Calculated properties

[rigid-ion Morse (force field)] Mg2SiGeO6 (space group C2/m, No. 12): transverse speed of sound in a polycrystal = 4.000 km/s, elastic Debye temperature = 641.8 K